According to r²SCAN+rVV10 on rev-vdW-DF2 geometries, an ordered monolayer of the amine C8H19N (R-NH2 → RNH2*, R = octyl) on bare (1-102) surface of α-Al₂O₃ (remark: not checked against measurements; a small difference, which magnifies errors) has a reaction energy ΔEr per molecule inserted into the monolayer (from 2.74 to 4.11 molecules/nm², negative if downhill) of -2.7 eV. At the r2SCAN level, an O atom (bonded to 2 In and 1 Ga; to 3 In and 1 Ga without the defect; 2.72 Å from the defect) at an O vacancy (charge 0; the missing O was bonded to 1 In and 2 Ga; nearest metals In at 1.5 Å, Ga at 1.9 Å, In at 3.2 Å, Ga at 3.2 Å and Ga at 3.4 Å) in amorphous In-Ga oxide (In:Ga = 2:1) (remark: such values missed their lab check; a learned potential made the glass; includes a lasting rearrangement of the glass) shows an oxygen-17 quadrupolar coupling C_Q of 5.29 MHz and an EFG tensor asymmetry of 0.21. According to r²SCAN with HSE06 band edges, Ta_Al in Al₃InP₄ (P-43m) (chemically ordered alloy) (remark: spin-orbit coupling matters here, and is left out; less sure for a partly filled d or f shell; the host's gap may be too narrow) has a (2+/1+) defect level above the top of the valence band of 0.70 eV, a (2+/1+) defect level below the bottom of the conduction band of 1.70 eV, a (1+/0) defect level above the top of the valence band of 1.37 eV and a (1+/0) defect level below the bottom of the conduction band of 1.03 eV. At the DD-r²SCAN level, Sn on Hf's site next to Ta on Hf's site in monoclinic HfO2 (P21/c) (net spin 0 μB at charge +1 and 1 μB at charge 0, in a metastable form at charge 0) (remark: one charge is never the lowest (negative U)) shows a (1+/0) defect level above the top of the valence band of 5.02 eV and a (1+/0) defect level below the bottom of the conduction band of 1.56 eV. At the optB88-vdW//rev-vdW-DF2 level, the reaction NiCl2* → NiCl* + Cl* on Ni-terminated δ-Ni2Si(100) (axes b < a < c) precovered with 5.7 Cl per nm² (1.05 nm² surface supercell) (remark: the same calculation in rev-vdW-DF2 missed its lab check on clean surfaces' barriers; an adsorbed state may be short-lived; it may split as it lands; the saddle has no imaginary mode on a rigid slab) shows an intrinsic activation energy of the surface step, from the adsorbed reactant of 0.68 eV. At the optB88-vdW//rev-vdW-DF2 level, the reaction ZrF4* + Si* → ZrF3* + SiF* on Si-terminated ZrSi2(021) (axes c < a < b) (remark: this method puts whole depositions too far uphill) shows an energy change of the surface reaction, each species adsorbed on its own of -0.09 eV. According to HSE06, Ptᵢ in MgO (most stable configuration on the diffusion path) (remark: not checked against measurements) has a lowest principal value of the elastic dipole tensor for q = +2, EF = E_VBM (positive = expansive) of 15.8 eV, a middle of the three eigenvalues of the elastic dipole P, charge state q = +2, Fermi level pinned at the VBM, P > 0 for expansion of 43.4 eV and a maximum eigenvalue of the elastic dipole tensor Pij for q = +2 and EF = E_VBM (positive = expansive) of 49.1 eV. At the r2SCAN level, the 24 In atoms in a-InGaO (In:Ga = 1:2) (non-defective cell, melt-quench realization 6) (remark: such values missed their lab check, which had only other elements; a learned potential made the glass) shows a ¹¹⁵In C_Q magnitude averaged over all sites of 211 MHz, a magnitude of the ¹¹⁵In quadrupole coupling constant C_Q averaged over the 9 atoms with 5 O nearest neighbors of 255 MHz and a magnitude of the ¹¹⁵In quadrupole coupling constant C_Q averaged over the 14 atoms with 6 O nearest neighbors of 193 MHz. According to DD-RSH-CAM, Ca_Zn in Zn₇MgSe₈ (F-43m) (ordered alloy, Wyckoff position 4b, coordinated by 4 Se at an average distance of 2.47 Å) (remark: a charge may not be stable) has a (2+/0) defect level above the top of the valence band of 0.09 eV and a (2+/0) defect level below the bottom of the conduction band of 3.11 eV. At the r²SCAN on r²SCAN+rVV10 geometries level, a free-standing (011) film of 8 cation layers cut from polar orthorhombic (Pca21) ZrO2 (polar axis c, with 1 × (3 O replaced by 2 N) on each face per 38 Å² cell) (remark: not checked against measurements) shows a vacuum-level shift on going from the negatively to the positively polarised face of -0.56 eV. At the harmonic transition-state theory on r²SCAN+rVV10//rev-vdW-DF2 level, the reaction Ir(C2H4)2(acac)* → Ir(C2H4)2* + acac* on Ir(111) precovered with 2.5 acac per nm² (1.61 nm² cell, acac: acetylacetonate) (remark: the same calculation in rev-vdW-DF2 missed its lab check on clean surfaces' barriers; the barrier may be far too high, as the path may not begin at the reactant's lowest pose; may be too fast, as any rise to the separated fragments isn't counted) shows a log10(kf/s⁻¹) at 200 °C of -1.9, a log10(kf/s⁻¹) at 300 °C of 0.0, a log10(kf/s⁻¹) at 400 °C of 1.4 and a log10 of the unblocked reaction probability per gas-surface encounter at 300 °C (no blocking by the layer) of -9.1. According to r²SCAN+rVV10, a ferroelectric Pca2_1 ZrO₂(001) film sandwiched between Zr-terminated ZrN(111) electrodes under short-circuit conditions (tFE = 8 cation layers, B1-ZrN strained to the FE lattice, abrupt monodomain model, P vs. cubic fluorite) (remark: this method missed its lab check; the electrode is strained by up to 6.2%; a band edge is near the Fermi level in r2SCAN+rVV10, so carriers may spill into the film; includes any change in the interface's bonding) has an effective screening length λ_eff of 0.059 Å. At the HSE06 level, Co_Y in C-type Y₂O₃ (Y site with O coordination number 6 and average bond distance 2.28 Å, supercell moment 5 μB for charge +3, 6 μB for charge +2) (remark: the same atoms are lower as another defect; may be a broken-symmetry spin state; the spin is unsure; the carrier changes its orbital on the way; the host also self-traps holes; such barriers missed their lab check, and real ones can be far lower) shows a hole capture barrier Eb (classical, CCD, initial charge state q = +2) of 0.18 eV. At the r²SCAN+rVV10 level, a rutile-type SnO₂(110) slab with 7.0 HF per nm² adsorbed on its originally bare surface (surface unit cell of 1.29 nm²) (remark: from a provisional projection; sensitive to the slab's thickness) shows an average F–Sn ICOHP of added F bonded to 1 Sn of -5.12 eV and an average F–Sn ICOBI of added F atoms coordinated to 1 Sn of 0.48. At the binary-encounter-Bethe (BEB) theory on G0W0 levels//ωB97X-D3(BJ) level, gaseous GeH(SiH3) (name: hydrido(silyl)germanium) (remark: this method missed its lab check) shows a maximum total electron-impact ionization cross section of 9.74 Å². At the r2SCAN level, a Ga atom (bonded to 4 O; 3.96 Å from the defect) at interstitial H (charge +1; as a hydroxyl; nearest metals Zn at 2.4 Å, In at 2.5 Å, Zn at 2.6 Å, Ga at 2.8 Å and Zn at 3.5 Å) in amorphous In-Ga-Zn oxide (In:Ga:Zn = 1:3:2) (remark: not checked against measurements; a learned potential made the glass; without the cell's charged background, about 0.2 eV higher per unit of positive charge; with the core hole its sign may differ) shows a Ga 1s XPS binding energy shift (initial-state approximation) referenced to the mean of all Ga sites in the defect-free film of -0.11 eV and an initial-state chemical shift of the Ga 1s XPS binding energy from the same atom's defect-free value of 0.00 eV. At the harmonic transition-state theory on rev-vdW-DF2 level, dissociation of adsorbed SiH₂I₂ into SiH₂I* and I* on Si-terminated TiSi₂(111) (C54 structure) bearing 5.9 I atoms per nm² (1.36 nm² surface supercell) (remark: this method missed its lab check on clean surfaces' barriers; the layer has a lower arrangement that the search missed; the surface itself rearranges) shows a log10(kf/s⁻¹) at 200 °C of -1.7, a log10(kf/s⁻¹) at 300 °C of 0.7, a log10(kf/s⁻¹) at 400 °C of 2.4 and a log10 of the unblocked reaction probability per gas-surface encounter at 300 °C (no blocking by the layer) of -12.0. According to r²SCAN on HSE06 geometries, Pt_Si in 4H-SiC (4H polytype, charge 0, spin 1, on the hexagonal site of Si, about Cs symmetry, nucleus: Si with 4 C at 1.85 to 1.89 Å, 3.13 Å from the atom with the most spin, mean of 2 alike) (remark: the ground state is unsure; the isotropic part lacks core polarization) has a Fermi-contact hyperfine coupling a for silicon-29 of -9.91 MHz and an anisotropic ²⁹Si hyperfine constant b (A∥ = a + 2b) of -0.73 MHz. At the r²SCAN on r²SCAN+rVV10 geometries level, a C atom (in C10H10Ni; bonded to H, 2 C and Ni; one of 8 alike) of reacted NiCp2 (inserted into a surface Si-Si bond) on Si(100)-2×1 surface saturated with H–Si–Si–OH dimers, all oriented the same way within a row (at a coverage of 0.85/nm²) (remark: the surface is metastable, as it has a lower form; other products may be lower) shows a ground-state partial charge on C from Bader analysis of -0.06 e, a final-state Bader charge of C, including the core-hole charge of -1.24 e, a Bader electron gain ΔN of the adsorbate in response to core ionization (overestimates the transferred charge) of 0.21 and a spread of initial-state C 1s binding-energy shifts over like sites (maximum minus minimum) of 0.53 eV. According to LAK on r²SCAN geometries, an O atom (bonded to 4 In; 2.91 Å from the defect) at an O vacancy holding two H (charge +2; as one H on metal and a hydroxyl; the missing O was bonded to 3 In; nearest metals In at 2.0 Å, In at 2.3 Å, In at 2.7 Å, Zn at 2.8 Å and In at 3.5 Å) in a-InZnO (In:Zn = 5:1) (remark: such values missed their lab check; a learned potential made the glass) has an oxygen-17 quadrupolar coupling C_Q of 2.97 MHz. According to r2SCAN, an In atom (bonded to 5 O; 3.52 Å from the defect) at an O vacancy (charge +2; the missing O was bonded to 2 In and 2 Zn; nearest metals Zn at 2.1 Å, In at 2.4 Å, Zn at 2.5 Å, In at 2.7 Å and In at 3.2 Å) in a-InZnO (In:Zn = 2:1) (remark: not checked against measurements; a learned potential made the glass; without the cell's charged background, about 0.2 eV higher per unit of positive charge; with the core hole its sign may differ) has an In 1s XPS binding energy shift (initial-state approximation) referenced to the mean of all In sites in the defect-free film of 0.06 eV and an initial-state chemical shift of the In 1s XPS binding energy from the same atom's defect-free value of 0.08 eV. According to r²SCAN molecular dynamics, one impact of a neutral 50 eV Ar atom on reconstructed, unterminated β-Si₃N₄(0001) slab (perpendicular impact on a slab at 0 K, lateral offsets of 0.67 Å from N lying 0.5 Å below the uppermost host atom and 1.64 Å from Si lying 0.9 Å below it, depth negative above that atom) (remark: one trajectory, not a mean) has a projectile's kinetic energy 0.8 fs into the simulation of 50.00 eV, a projectile's kinetic energy 5 fs into the simulation of 49.76 eV, a projectile's kinetic energy 9.2 fs into the simulation of 47.80 eV, a projectile's kinetic energy 13.6 fs into the simulation of 38.72 eV, a projectile's kinetic energy 18.7 fs into the simulation of 27.93 eV and a projectile's kinetic energy 24.7 fs into the simulation of 21.07 eV. According to r²SCAN on r²SCAN+rVV10 geometries, a C atom (bonded to 2 H and O, and to Si of the surface) of intact adsorbed HCHO on clean NiSi(010) surface (indexed in Pnma with b as the shortest axis) (at a coverage of 0.89/nm²) (remark: the thin slab distorts; the surface is metastable, as it has a lower form) has a ground-state partial charge on C from Bader analysis of -0.13 e, a final-state Bader charge of C, including the core-hole charge of -0.79 e and a Bader electron gain ΔN of the adsorbate in response to core ionization (overestimates the transferred charge) of 0.47. According to LAK on r²SCAN geometries, a Zn atom (bonded to 4 O; to 5 O without the defect; 2.59 Å from the defect) at an O vacancy with one H 2.4 Å away (charge -1; as H on metal; the missing O was bonded to 2 In, 1 Ga and 1 Zn; the metals nearest to the vacant site are In at 1.5 Å, In at 1.8 Å, Zn at 2.6 Å, Ga at 2.9 Å and Zn at 3.7 Å) in amorphous mixed oxide of indium, gallium and zinc in the atomic proportions 5:1:3 (remark: such values missed their lab check; a learned potential made the glass; it may ionize in a larger cell; metals trap two of the electrons, and in HSE06 such forms are almost never as stable as charge +1) has a ⁶⁷Zn NQCC (C_Q) of -25.0 MHz.